First-principles data

r2SCAN+rVV10 gives PbB2O3F2 in P-3 a magnetic moment of 0.00 μB/atom. r2SCAN+rVV10 gives wurtzite InSb in P63mc a magnetic moment of 0.00 μB/atom.